Q: What does r²SCAN give for tetragonal Be1 Cu2 Ge1 S4 [I-42m, No. 121]?
A: The D_calc is 4.08 g/cm^3, the energy above the convex hull of competing phases is 26 meV per atom and the cohesive energy (E_coh) is 4.00 eV atom⁻¹.